Calculated properties

Task: estimate the HSE06 hybrid DFT result for N substituting for O near the a-Al₂O₃/a-InGaZn₄O₇ interface (0.0 Å from interface 1 in a-Al₂O₃, coordinated by 2 Al and 2 Zn) (remark: one site in one model; includes a wider rearrangement of the stack; not converged with the cell's size; this method missed its lab check; includes rebonding).
Answer: energy of the vertical +1 → +2 charge transition level measured from the valence band edge of amorphous InGaZn₄O₇ -0.15 eV, relaxation energy after the vertical transition from charge +1 to +2 1.75 eV and ΔQ between the relaxed geometries of charge states +2 and +1 7.0 amu^½ Å